crystal; symmetry; functional; atomic volume [Å³ per atom]
CaMnC; P42/mmc; PBE; 17.0